Computed values

When Sc6Te5BrS6 in #44 (middle impurity pair) is calculated with DFT-LDA, the density of states within about 0.4 eV of the Fermi level is 0.367 states/eV per atom. We ran optB88-vdW on a (10-11) film of Au3SnBi3 (about 14 Å thick (on the ordered crystal's own axes)) and found that its density of states within about 0.2 eV of the Fermi level is 0.408 states/eV per atom. We ran r2SCAN+SOC on the hexagonal NbSi2 (11-20) surface (t_film = 4.0 Å) and found that its work function is 4.35 eV. As measured, NbSi2 (P6222) has a work function of 4.2 eV. We ran DFT-LDA on neutral V(Ni) (site 3 of 3) in Ca2Ni3P4 in #115 (36-atom supercell, referenced to the pure elements) (remark: doubtful: it includes the strain energy of another functional's geometry) and found that its formation energy is 1.41 eV.